DFT results

rocksalt LiF by PBEsol => bulk modulus 73 GPa; vs expt.: bulk modulus 65 GPa (isothermal, static compression)